DFT results

| Crystal | System | Functional | Remark | Result |
|---|---|---|---|---|
| Mg-doped SiGe (F-43m, 7.3×10²⁰ cm⁻³, 3.12% of Ge sites substituted) | neutral dopants arranged periodically in an ordered alloy, fixed undoped r2SCAN cell, without spin-orbit interaction | HSE06 on r2SCAN geometries | not checked against measurements; its carriers are neither clearly free nor bound | dopant-induced CB edge shift (host-core reference) 0.062 eV; spectral weight retained by the conduction band edge 97 %; magnesium character of the conduction band edge 0.4 % |
| F-43m 3C-SiC with Mg impurities filling 3.12% of the Si sites (N_Mg = 1.5×10²¹ cm⁻³) | periodic dopants in charge state q = 0, undoped lattice parameters from r2SCAN, w/o SOC | TASK on r2SCAN geometries | not checked against measurements; its carriers are neither clearly free nor bound | dopant-induced CB edge shift (host-core reference) 0.115 eV; spectral weight retained by the conduction band edge 98 %; magnesium character of the conduction band edge 0.7 %; minority-minus-majority spin splitting of the conduction band minimum (CBM) 0.003 eV |
| bulk BAs (F-43m) in which Cd substitutes for 6.25% of the B (N_Cd = 2.3×10²¹ cm⁻³) | periodic dopants in charge state q = 0, undoped lattice parameters from r2SCAN, w/o SOC | LAK on r2SCAN geometries | not checked against measurements; its carriers are neither clearly free nor bound | dopant-induced CB edge shift (host-core reference) 0.157 eV; spectral weight retained by the conduction band edge 90 %; cadmium character of the conduction band edge 4.3 % |
| F-43m 3C-SiC with Zn impurities filling 3.12% of the Si sites (N_Zn = 1.5×10²¹ cm⁻³) | periodic dopants in charge state q = 0, undoped lattice parameters from r2SCAN, w/o SOC | r2SCAN | not checked against measurements; its carriers are neither clearly free nor bound | dopant-induced CB edge shift (host-core reference) 0.156 eV; spectral weight retained by the conduction band edge 96 %; zinc character of the conduction band edge 2.5 %; minority-minus-majority spin splitting of the conduction band minimum (CBM) 0.017 eV |
| P63mc AlN containing 1.3×10²¹ cm⁻³ of P_N substitutional defects (2.78% of N sites) | periodic dopants in charge state q = 0, undoped lattice parameters from r2SCAN, w/o SOC | TASK on r2SCAN geometries | not checked against measurements | dopant-induced CB edge shift (host-core reference) 0.001 eV; spectral weight retained by the conduction band edge 91 %; phosphorus character of the conduction band edge 0.8 % |
| 2H-MoTe2 (P63/mmc) with Sb on 6.25% of the Te sites (1.6×10²¹ cm⁻³) | bulk layered crystal, periodic array of neutral dopants, at the undoped r2SCAN+rVV10 lattice, no spin-orbit coupling | LAK on r2SCAN+rVV10 geometries | not checked against measurements; its carriers are neither clearly free nor bound | dopant-induced CB edge shift (host-core reference) 0.061 eV; spectral weight retained by the conduction band edge 95 %; antimony character of the conduction band edge 1.0 % |
| P63mc GaN containing 1.2×10²¹ cm⁻³ of As_N substitutional defects (2.78% of N sites) | periodic dopants in charge state q = 0, undoped lattice parameters from r2SCAN, w/o SOC | HSE06 on r2SCAN geometries | not checked against measurements | dopant-induced CB edge shift (host-core reference) 0.058 eV; spectral weight retained by the conduction band edge 95 %; arsenic character of the conduction band edge 0.9 % |